Computed values

Calculations on an In atom (neighbours O at 2.01, 2.04, 2.18, 2.28 and 2.31 Å; nearest metal Zn at 3.06 Å; 2.42 Å from the defect) at an O vacancy (charge +2; the missing O was bonded to 3 In and 1 Zn; nearest metals Zn at 2.1 Å, In at 2.4 Å, In at 2.5 Å, In at 2.6 Å and In at 3.1 Å) in amorphous oxide of In and Zn in the atomic ratio 5:1 with HSE06 ΔSCF on r2SCAN geometries (remark: not checked against measurements; a learned potential made the glass; without the cell's charged background, about 0.2 eV higher per unit of positive charge) yield an In 3d chemical shift in binding energy, referenced to the average of all In sites in the defect-free film of 0.26 eV.

With rev-vdW-DF2, we obtain for Pt(CH2)(CH3)2Cp adsorbed on Pt(111) (remark: an adsorbate's ring lies on the surface, and has nearly left its metal; some starts fell apart, so it may be short-lived) a shortest Pt_ads–Pt_surf distance of 2.59 Å, a shortest C-Pt distance (adsorbate C, surface Pt) of 2.03 Å, a longest Pt-C bond length in the adsorbate of 2.29 Å and a maximum C–C bond distance in the adsorbate of 1.52 Å.

With DFT-r2SCAN, we obtain for an O atom (bonded to 2 In and 2 Ga; 2.86 Å from the defect) at interstitial H (charge -1; as H on metal; nearest metals In at 1.8 Å, In at 2.1 Å, Ga at 2.7 Å, In at 3.2 Å and Ga at 3.4 Å) in amorphous oxide of In and Ga in the atomic ratio 1:1 (remark: not checked against measurements; a learned potential made the glass; usually not the lowest form at this charge; includes a lasting rearrangement of the glass; without the cell's charged background, about 0.2 eV higher per unit of positive charge; with the core hole its sign may differ) an initial-state O 1s core-level binding energy shift relative to the O average in the defect-free film of -0.36 eV and an initial-state O 1s core-level binding energy shift relative to the same atom in the defect-free structure of 0.03 eV.

With harmonic transition-state theory on r2SCAN+rVV10//rev-vdW-DF2, we obtain for the elementary step AlH(CH3)2* → Al(CH3)2* + H* on Al3Sc(111) (Al/Sc termination, Br precoverage 8.6 nm⁻²) (surface cell area 1.16 nm²) (remark: the same calculation in rev-vdW-DF2 missed its lab check on clean surfaces' barriers; the saddle has no imaginary mode on a rigid slab; any barrier to entering the layer is left out) a log10 γ (reaction probability per gas-phase collision with the surface, no blocking by the layer, 300 °C) of 0.0.

With r2SCAN molecular dynamics, we obtain for a struck Ga lattice atom in cubic GaSb (F-43m, No. 216) (E_recoil = 7.57 eV, single run, T = 0 K, N = 144 atoms, CN = 4 (Sb), PKA direction [-1 1 0.2], 43° off the PKA→Sb bond vector, impact parameter b = 0.6 Å to Ga 4.3 Å ahead) a ΔE_pot at 5.19 fs (relative to the pristine crystal) of 0.21 eV, a ΔE_pot at 7.68 fs (relative to the pristine crystal) of 0.44 eV, a ΔE_pot at 12.8 fs (relative to the pristine crystal) of 1.11 eV, a ΔE_pot at 18.22 fs (relative to the pristine crystal) of 1.92 eV, a ΔE_pot at 27.2 fs (relative to the pristine crystal) of 2.64 eV and a ΔE_pot at 40.33 fs (relative to the pristine crystal) of 2.40 eV.

With ωB97X-D3(BJ), we obtain for the gas-phase protolysis BCl2CH3 + HCl → BCl3 + CH4 a newly formed B–Cl bond distance in product 1 of 1.74 Å, a B-Cl Mayer BO (bond formed, product 1) of 1.33, a q_B (Hirshfeld, product 1) of 0.16 e, a distance between the newly bonded H and C atoms in the second product of 1.10 Å and a MBO(H–C) for the new bond in the second product of 1.00.

Calculations on the homogeneous gas reaction in which TaH3Cl2 and AlH3 swap ligands to yield TaH4Cl and AlH2Cl with collision-limit rate theory on r2SCAN-D4//ωB97X-D3(BJ) (remark: not checked against measurements; no saddle was found, and the real rate may be far lower; the pair may be trapped as a complex) yield a log10 of the upper-bound bimolecular rate constant in cm³/(molecule·s) at 100 °C (high-pressure limit) of -15.2, a log10 of the upper-bound bimolecular rate constant in cm³/(molecule·s) at 200 °C (high-pressure limit) of -13.7, a log10 of the upper-bound bimolecular rate constant in cm³/(molecule·s) at 300 °C (high-pressure limit) of -12.7 and a log10 of the upper-bound bimolecular rate constant in cm³/(molecule·s) at 400 °C (high-pressure limit) of -12.0.

With optB88-vdW on rev-vdW-DF2 geometries, we obtain for an ordered monolayer of the phosphonic acid C18H39O3P (R-PO(OH)2 → RPO3* + H2, R = octadecyl) on bare Ir(111) (5.24 molecules per nm², 1 per cell) (remark: not checked against measurements; a thicker slab probably binds a little more strongly) a monolayer formation energy per molecule from the uncoated substrate and the vapor (negative values favorable) of -2.94 eV.

With r2SCAN+rVV10, we obtain for one Ar atom in LaAlO3 (amorphous) (deepest energy well in a single cell, centered 2.12 Å from the closest atom of the undisturbed matrix, with a closest contact of 2.85 Å between Ar and O) (remark: not checked against measurements; a learned potential made the glass; bonds of the glass change; counted from a lower form of the glass; a structure isn't fully relaxed) a solution energy (relative to the free gas, negative if bound) of 0.52 eV and a solution-energy zero-point correction ΔE_ZPE of 0.03 eV.

Calculations on wurtzite Zn0.67Mg0.33O with S on 2.08% of the anion sites (stress-free, one quasi-random Zn32Mg16O47S cell, uniform polarization reversal through the layered hexagonal structure) with r2SCAN+rVV10 yield an average anion displacement relative to the cations of 1.201 Å and a Z* of an anion averaged over its travel of -2.00 e.

With r2SCAN+rVV10, we obtain for isolated Ga atom on free-standing monolayer octahedral (1T) PtSe2 with one Pt site vacant (remark: this method missed its lab check) a saddle-point energy for permeation relative to the free atom of -2.11 eV, a ΔETS for passing through the sheet (ref. bulk Ga) of 0.92 eV and a transition-state energy for passing through the sheet, relative to an adatom on the pristine sheet of -0.35 eV.

With r2SCAN+rVV10, we obtain for the reaction Si-CH3 + H2S → Si-SH + CH4 of one molecule with one Si-CH3 bond in methyl-terminated OSG (SiCOH) with Me/Si = 1.0 (Si22C22O33H66 cell) (one bond chosen for product stability, 1.85 Å long, coordination 2 O + 2 C at the attacked Si and 3 H + 1 Si at the leaving C, angles to the bond at that C 111°, 111°, 112°) (remark: barely checked against measurements; the glass is a bond-switching model; probably about 0.2 eV too low, to judge by coupled cluster on molecules) an energy of the transition state with respect to the separated reactants (free molecule and glass) of 1.98 eV and an E_act with respect to the molecule's most favorable state next to the bond of 2.23 eV.

Calculations on a Mg-for-Ga substitution next to a F-for-N substitution in GaN (lowest formation energy configuration for each q) with DFT-HSE06 (remark: a charge isn't stable at this strain; not checked against measurements) yield an ε(+1/-1) − E_VBM at +2% biaxial (001) strain of 3.037 eV.

With DFT-HSE06, we obtain for Ir on Bi's site in rhombohedral Bi2Te3 (R-3m) (remark: this method missed its lab check) an only thermodynamically stable charge state of 0.00 e.

Calculations on the elementary step CH3CH2I* → C2H5* + I* over Ru(0001) in the presence of 1.3 adsorbed PhEt molecules per nm² (1.59 nm² cell, PhEt: ethylbenzene) with rev-vdW-DF2 (remark: this method missed its lab check on clean surfaces' barriers) yield an activation energy from the adsorbed reactant of 0.38 eV and a reverse Ea relative to isolated adsorbed products of 1.85 eV.

Calculations on a Cl-for-O substitution in monoclinic ZrO2 (defect charge +3, O site with CN = 3, host d(O–Zr) = 2.05–2.16 Å) with DFT-r2SCAN (remark: such values missed their lab check, which had only other elements; metastable, as the same atoms form a lower defect) yield a Zr 3d EB(defective) − EB(pristine) in the initial-state picture for an atom 2.3 Å from the defect centre of 0.76 eV, a Zr 3d EB(defective) − EB(pristine) in the initial-state picture for an atom 2.5 Å from the defect centre of 0.70 eV, a Zr 3d EB(defective) − EB(pristine) in the initial-state picture for an atom 2.8 Å from the defect centre of 0.66 eV and a Zr 3d EB(defective) − EB(pristine) in the initial-state picture for an atom 3.2 Å from the defect centre of 0.70 eV.

Calculations on iron impurity atoms dissolved in hexagonal NbN (P-6m2, No. 187) (chemical-potential range limited by precipitation of the pure elements or by vacancies forming spontaneously, without other compounds as competing phases) with optB86b-vdW on r2SCAN geometries (remark: not checked against measurements) yield an equilibrium activation energy for diffusion by the interstitial mechanism, relative to its most stable site (Nb-rich limit) of 6.43 eV and an equilibrium activation energy for diffusion by the interstitial mechanism, relative to its most stable site (N-rich limit) of 9.10 eV.

With LAK on r2SCAN geometries, we obtain for an O atom (bonded to 2 In and 2 Zn; 3.68 Å from the defect) at an O vacancy holding one H (charge -1; as H on metal; the missing O was bonded to 2 In and 2 Zn; nearest metals Zn at 1.7 Å, In at 1.8 Å, Zn at 2.0 Å, In at 2.4 Å and In at 3.5 Å) in amorphous indium gallium zinc oxide with an atomic ratio of In:Ga:Zn = 2:1:3 (remark: such values missed their lab check; a learned potential made the glass; it may ionize in a larger cell; metals trap two of the electrons, and in HSE06 such forms are almost never as stable as charge +1) a ¹⁷O quadrupole coupling C_Q (eQV_zz/h) of -1.82 MHz.

Calculations on one impact of a neutral 35 eV Ar atom on Si(100)-(2×1), with one F on each dimer atom (incident along the normal, aimed at a point 0.1 Å from the highest atom, which is F, on a line that passes 0.11 Å from F 1.5 Å above the top and 0.60 Å from Si at the top, slab at 0 K, depths below the host's highest atom, negative above it) with r2SCAN molecular dynamics (remark: one trajectory, not a mean) yield a total kinetic energy of the slab atoms after 479.4 fs of 6.61 eV and a total kinetic energy of the slab atoms after 521.4 fs of 6.47 eV.

Calculations on the As interstitial in 4H-SiC (P63mc, No. 186) (4H polytype, charge state +5) with DFT-HSE06 (remark: from a small supercell, whose images affect the defect strongly) yield an on-site spring constant k_min of arsenic in the most compliant direction of 29.3 eV/Å², a middle eigenvalue of the on-site force-constant matrix of As of 30.2 eV/Å² and an on-site IFC of As (stiffest axis) of 31.7 eV/Å².

With RPBE, we obtain for O diffusion along the coincidence interface of Ru(0001) with Ti-terminated TiN(111) (matched at 16:13 surface cells, rotated by 13.9°, TiN strained by 0.3% and 0.3%) (remark: the same calculation in r2SCAN missed its lab check; an idealized interface) an activation energy Q for diffusion parallel to [2-1-10], incl. any defect formation of 1.50 eV, an activation energy Q for diffusion parallel to [01-10], incl. any defect formation of 1.50 eV, an activation energy in the easiest direction minus the bulk value of 0.52 eV and a Qgb,min − Q_bulk + E_seg of -2.91 eV.

With DFT-r2SCAN, we obtain for a Zn atom (bonded to 4 O; 3.16 Å from the defect) at interstitial H (charge -1; as H on metal; nearest metals Ga at 1.6 Å, Ga at 2.4 Å, Zn at 3.0 Å, Zn at 3.2 Å and Zn at 3.3 Å) in amorphous Ga-Zn oxide (Ga:Zn = 1:2) (remark: such values missed their lab check; a learned potential made the glass; usually not the lowest form at this charge; includes a lasting rearrangement of the glass) a ⁶⁷Zn NMR quadrupolar coupling parameter C_Q of 15.3 MHz and a quadrupole asymmetry parameter η of 0.30.

With binary-encounter-Bethe (BEB) theory on G0W0 levels//ωB97X-D3(BJ), we obtain for gaseous WCl5(py) (name: pentachloro(pyridine)tungsten) (remark: not checked against measurements) a peak total electron-impact ionisation cross-section of 36.0 Å² and an energy of the electron-impact ionisation cross-section maximum of 70 eV.

With DD-r2SCAN, we obtain for Hg on Sn's site in rutile SnO2 (P42/mnm) (net spin 1 μB at charge +1 and 2 μB at charge 0) a transition level ε(0/+) measured from the VBM of 0.94 eV and a transition level ε(0/+) measured down from the CBM of 3.05 eV.

Calculations on a K-for-Al substitution in AlN (charge -1, spin 1/2, about Cs symmetry, nucleus: Al with 4 N at 1.87 to 1.91 Å, 1.91 Å from the atom with the most spin) with r2SCAN on HSE06 geometries (remark: the isotropic part lacks core polarization) yield an isotropic hyperfine parameter a for ²⁷Al of -21.8 MHz and a b(²⁷Al) = (A∥ − A_iso)/2 of 0.63 MHz.

Calculations on a Ga atom (bonded to 4 O; 3.98 Å from the defect) at an O vacancy holding one H (charge +1; as H on metal; the missing O was bonded to 1 In, 1 Ga and 1 Zn; nearest metals Ga at 1.8 Å, In at 2.1 Å, Zn at 2.3 Å, Ga at 3.1 Å and In at 3.7 Å) in amorphous indium gallium zinc oxide with an atomic ratio of In:Ga:Zn = 3:2:1 with DFT-r2SCAN (remark: not checked against measurements; a learned potential made the glass; without the cell's charged background, about 0.2 eV higher per unit of positive charge; with the core hole its sign may differ) yield an initial-state Ga 1s core-level binding energy shift relative to the Ga average in the defect-free film of -0.46 eV and an initial-state Ga 1s core-level binding energy shift relative to the same atom in the defect-free structure of -0.08 eV.

Calculations on a Zn atom (bonded to 4 O; 3.25 Å from the defect) at interstitial H (charge +1; as a hydroxyl; nearest metals In at 2.6 Å, In at 2.7 Å, In at 2.8 Å, Zn at 3.0 Å and In at 3.1 Å) in amorphous In-Zn oxide (In:Zn = 1:1) with HSE06 on r2SCAN geometries (remark: such values missed their lab check; a learned potential made the glass; the sign means little, as η is near 1) yield a ⁶⁷Zn NMR quadrupolar coupling parameter C_Q of -28.3 MHz.

Calculations on the etch step (*Ge)2(*GeH)GeCl + HF(g) → (*Ge)2GeClF + *GeH2 (HF breaking the Ge-Ge dimer bond) on Ge(100)-2×1 with the dangling bond of every dimer atom saturated by one H (1.28 nm² surface cell) with HSE06-D3(BJ)//r2SCAN+rVV10 with a ωB97M-V cluster correction (remark: not checked against measurements) yield an adsorption energy of the pre-reaction complex (negative if exothermic) of -0.32 eV and an energy of reaction (infinitely separated reactants to product) of -0.48 eV.

With DFT-HSE06, we obtain for tetragonal (P42/nmc) HfO2 with Ho on 6.25% of the cation sites and compensating vacancies on 1.56% of the O sites (stress-free, one quasi-random Hf30Ho2O63 cell) (remark: the same calculation in r2SCAN+rVV10 missed its lab check; the tetragonal cell is distorted, and is tetragonal only on average; linear only in small fields; functionals disagree widely) an orientationally averaged static dielectric constant, clamped cell of 37.4, a minimum principal value of the static relative permittivity tensor at fixed strain of 20.6, an intermediate principal static κ at fixed strain of 38.9 and a largest principal static dielectric constant at fixed strain of 52.7.

Calculations on CH3CH2CH2N(CH3)CH3/NiSi(010) (Ni/Si-terminated, axis convention b < a < c) with detailed balance with unit sticking on r2SCAN+rVV10//rev-vdW-DF2 (remark: the same calculation in rev-vdW-DF2 missed its lab check on binding energies) yield a log10 k_des(200 °C) in s⁻¹ of 2.8, a log10 k_des(300 °C) in s⁻¹ of 5.4 and a log10 k_des(400 °C) in s⁻¹ of 7.2.

Calculations on a 6-layer stack of BN in Ab Bc Ca Ab Ca Ab stacking (bottom-up stacking notation, uppercase anions) with HSE06 on r2SCAN+rVV10 geometries (remark: not checked against measurements) yield a calculated band gap of 5.37 eV.

Calculations on an O atom (bonded to 4 Zn; 2.97 Å from the defect) at an O vacancy holding two H (charge +2; as one H on metal and a hydroxyl; the missing O was bonded to 2 In and 2 Zn; nearest metals Zn at 1.8 Å, In at 2.4 Å, In at 2.4 Å, Zn at 2.8 Å and Zn at 3.6 Å) in amorphous oxide of In and Zn in the atomic ratio 1:5 with DFT-r2SCAN (remark: not checked against measurements; a learned potential made the glass; without the cell's charged background, about 0.2 eV higher per unit of positive charge; with the core hole its sign may differ) yield an initial-state O 1s core-level binding energy shift relative to the O average in the defect-free film of 0.43 eV and an initial-state O 1s core-level binding energy shift relative to the same atom in the defect-free structure of 0.11 eV.